Crystal; Case; Functional; Remark; Stable charge with the Fermi level at the VBM of Si0.75Ge0.25 [e]; Stable charge with the Fermi level at the CBM of Si0.75Ge0.25 [e]
vacancy on the Si site near the interface of HfO2/SiO2 on Si0.75Ge0.25(001) pseudomorphic to Si; 3.1 Å into the Si0.75Ge0.25 from interface 4, the lower (001) face of Si0.75Ge0.25 against SiO2, site bonded to 2 Ge + 2 Si; HSE06; "one site in one model; shallow levels aren't counted; a nearby site is lower; a lower state of another sort isn't counted"; 0.00; -2
interstitial H near the interface of pseudomorphic Si on Si0.75Ge0.25(001); 4.1 Å on the Si side of interface 1, coordinated by 2 Si at charge +1 and by 1 Si at charge -1; r2SCAN; "one site in one model; shallow levels aren't counted"; 1; -1
V_Ge near the SiO2/Si0.75Ge0.25(110) interface with Si0.75Ge0.25 coherently strained to Si; 2.8 Å inside the Si0.75Ge0.25 layer from interface no. 1, 4-fold Si coordination; TASK; "one site in one model; shallow levels aren't counted; the defect moves or rebonds away from this site; includes a wider rearrangement of the stack; its rebonding leaves an atom further out short of a bond"; 0.00; -3